Computed values

Formula & Space group & System & Theory & Remark & Net magnetic moment [μB/atom] \\
\hline
(1 1 1) bcc Fe surface & - & 5.6 Å thick & PBE+rVV10L & - & 2.50 \\
lithium silver rhenium iodide LiAgReI6 & R3 & sheet, 1L & optB88-vdW & - & 0.33 \\
(1 1 1) L12 Fe3Ge surface & - & 4.2 Å thick & PBE & - & 1.74 \\
(1 0 1) intermetallic MnSn2 surface & I4/mcm & 6.2 Å thick & PBE & - & 0.91 \\
intermetallic VMoCo3Ni & C2 & - & PBE & doubtful & 0.28 \\
(0 1 0) intermetallic Fe2CoPt surface & Immm & 8.5 Å thick & r2SCAN & - & 2.10 \\
(1 0 0) intermetallic MnFeNi2 surface & I-4m2 & 3.5 Å thick & PBEsol & not the ground state & 2.12 \\
(1 0 1) L10 NiPt surface & - & 17.4 Å thick & revPBE & - & 0.56 \\